First-principles data

## Cs₆OBr₄ (R3̄c, No. 167)
r2SCAN+rVV10 results
shear modulus: 8 GPa
modulus of elasticity in tension: 19 GPa

## AlAuHg₂Se₄ (I4̄2m, No. 121)
r2SCANh results
theoretical bandgap: 0.36 eV

## GaRhY₂ (Fm3̄m, No. 225)
r2SCAN+rVV10 results
shear modulus: 34 GPa
modulus of elasticity in tension: 91 GPa

## RuCu₃O₆ (R3̄, No. 148)
DFT-r2SCAN results
shear modulus: 70 GPa
modulus of elasticity in tension: 186 GPa

## In₂ZrMg (I4/mmm, No. 139)
r2SCAN+rVV10 results
compression modulus: 79 GPa

## CuLuBa₂O₄(100) surface (P4/mmm, No. 123)
DFT-r2SCAN results
γ_surf: 0.80 J/m2

## Sc₅Sb₄Te (Immm, No. 71)
DFT-r2SCAN results
formation energy per atom: -1.18 eV/atom

## NdNi2Ge2 (I4/mmm)
DFT-r2SCAN results
remark: 4f moments left out
net magnetic moment μ: 0.00 Bohr magnetons per atom

## MgCdTe2 (P-4m2)
derived from HSE06, and from the study of doping limits (r2SCAN+rVV10, against HSE06's band edges) results
separation of the n-type and p-type Fermi-level pinning energies: 2.20 eV

## Li2MnSiS4 (I-4), (101) surface
DFT-r2SCAN results
remark: may be polar
γ_surf: 0.60 J/m2

## ZrHf₂N₄ (Cmcm, No. 63)
DFT-r2SCAN results
theoretical minimum direct band gap: 0.49 eV

## Zn₉Ni₂Ba (I4₁/amd, No. 141)
r2SCAN+rVV10 results
shear modulus: 35 GPa
modulus of elasticity in tension: 92 GPa

## Ni₁₆Cr₆Si₇ G phase
DFT-r2SCAN results
net magnetic moment μ: 0.28 Bohr magnetons per atom

## Sc2OsZn (Fm-3m), (111) surface
r2SCAN+rVV10 results
γ_surf: 1.86 J/m2

## ZnHg₈Mg₇O₁₆ (C2/m, No. 12)
r2SCANh results
theoretical bandgap: 2.97 eV

## Al₄Ni₁₅V (R3̄m, No. 166)
DFT-r2SCAN results
shear modulus: 106 GPa
modulus of elasticity in tension: 273 GPa

## NiSrN (P4₂/mmc, No. 131)
DFT-r2SCAN results
volume per atom: 16.5 Å3/atom

## FeTaSi(101) surface (Pnma, No. 62)
DFT-r2SCAN results
fluorine adsorption energy calculated with the r²SCAN functional: -2.114 eV

## In₆Li₂Na (Immm, No. 71)
DFT-r2SCAN results
shear modulus: 20 GPa
modulus of elasticity in tension: 50 GPa

## ordered RhIn₀.₂Ga₀.₈(105) surface (P4/mmm, No. 123)
DFT-r2SCAN results
γ_surf: 1.38 J/m2

## CrB-type niobium monoboride
DFT-r2SCAN results
density: 7.54 g cm⁻³
energy above the convex hull of competing phases: -49 meV/atom
energy of cohesion: 7.14 eV/atom
N(E_F): 0.23 per eV per atom
lab value: density = 7.6 g/cm³ (orthorhombic, calculated from the unit cell)

## GaRhTa(100) surface (Pnma, No. 62)
DFT-r2SCAN results
γ_surf: 2.11 J/m2

## Ga₂Sr₃O₆ (I4/mmm, No. 139), Kᵢ
a hydrogen-like model (on r2SCAN's band mass) results
remark: a hydrogen-like estimate
donor ionization energy ΔE_D from the conduction band edge: 0.02 eV
deepest defect transition level, from the nearer of the VBM and CBM: 0.02 eV

## Sc₄S (R3̄m, No. 166)
DFT-r2SCAN results
remark: the magnetic order is undecided
net magnetic moment μ: 0.00 Bohr magnetons per atom

## Al₃Ag₇ (C2/m, No. 12)
DFT-r2SCAN results
density: 8.40 g cm⁻³
energy above the convex hull of competing phases: 28 meV/atom
energy of cohesion: 3.12 eV/atom
N(E_F): 0.26 per eV per atom

## ordered Mg₀.₂Cd₀.₈Te (I4̄m2, No. 119)
DFT-HSE06 results
theoretical bandgap: 1.85 eV

## Tb₃P₂S (Immm, No. 71)
r2SCAN+rVV10 results
remark: 98% if the elements aren't told apart
surface area fraction of the dominant form on the equilibrium crystal shape: 65 %

## Cu2BeSnS4 (I-42m)
DFT-r2SCAN results
density: 4.34 g cm⁻³
energy above the convex hull of competing phases: 26 meV/atom
energy of cohesion: 3.94 eV/atom

## CaSrSi(100) surface (Pnma, No. 62), slab: large
the study of adsorption in HSE06 (starting from r2SCAN's structures) results
remark: at this coverage
energy of hydrogen adsorption with the Heyd–Scuseria–Ernzerhof (HSE06) functional: 0.19 eV

## ZnAl (R-3m), (10-17) surface
DFT-r2SCAN results
γ_surf: 0.79 J/m2

## cubic perovskite strontium metasilicate, In_Si
r2SCAN, against HSE06's band edges results
defect acceptor level above the valence band edge: 0.65 eV
deepest defect transition level, from the nearer of the VBM and CBM: 0.65 eV

## ilmenite zinc tin trioxide
G₀W₀@r2SCAN results
theoretical smallest vertical QP gap minus fundamental QP gap (G₀W₀ without e–h interaction): 0.11 eV